Computed values

According to DFT-r2SCAN, tetragonal BaBiP2Pd4 in #123 has an ε2 at 3 eV excluding the intraband (Drude) term of 8.3 and an ε2 at 5 eV excluding the intraband (Drude) term of 6.2. According to DFT-r2SCAN, rhombohedral Au2InSb in #166 has an ε2 at 0.5 eV excluding the intraband (Drude) term of 91, an ε2 at 0.75 eV excluding the intraband (Drude) term of 65, an ε2 at 1 eV excluding the intraband (Drude) term of 43, an ε2 at 1.25 eV excluding the intraband (Drude) term of 33, an ε2 at 1.5 eV excluding the intraband (Drude) term of 24 and an ε2 at 2 eV excluding the intraband (Drude) term of 18. According to DFT-r2SCAN, tetragonal CuGa3Sr2Zn4 in #115 has an ε2 at 0.5 eV excluding the intraband (Drude) term of 93, an ε2 at 0.75 eV excluding the intraband (Drude) term of 44, an ε2 at 1 eV excluding the intraband (Drude) term of 29, an ε2 at 1.25 eV excluding the intraband (Drude) term of 24, an ε2 at 1.5 eV excluding the intraband (Drude) term of 21 and an ε2 at 2 eV excluding the intraband (Drude) term of 18. According to DFT-r2SCAN, Ag3Al7 in P-1 has an ε2 at 3 eV excluding the intraband (Drude) term of 13 and an ε2 at 5 eV excluding the intraband (Drude) term of 2.4. According to DFT-r2SCAN, orthorhombic Ge2Ru2Sm3 in #57 has an ε2 at 3 eV excluding the intraband (Drude) term of 13 and an ε2 at 5 eV excluding the intraband (Drude) term of 8.2. At the DFT-r2SCAN level, tetragonal AgBa5Mg4 in #123 shows an ε2 at 0.5 eV excluding the intraband (Drude) term of 40, an ε2 at 0.75 eV excluding the intraband (Drude) term of 30, an ε2 at 1 eV excluding the intraband (Drude) term of 17, an ε2 at 1.25 eV excluding the intraband (Drude) term of 9.0, an ε2 at 1.5 eV excluding the intraband (Drude) term of 7.2 and an ε2 at 2 eV excluding the intraband (Drude) term of 12. According to DFT-r2SCAN, tetragonal Ni2Pd2SiSn in #99 has an ε2 at 0.5 eV excluding the intraband (Drude) term of 58, an ε2 at 0.75 eV excluding the intraband (Drude) term of 37, an ε2 at 1 eV excluding the intraband (Drude) term of 34, an ε2 at 1.25 eV excluding the intraband (Drude) term of 34, an ε2 at 1.5 eV excluding the intraband (Drude) term of 35 and an ε2 at 2 eV excluding the intraband (Drude) term of 18. At the DFT-r2SCAN level, cubic CoInIrTi in #216 shows an ε2 at 3 eV excluding the intraband (Drude) term of 23 and an ε2 at 5 eV excluding the intraband (Drude) term of 9.6.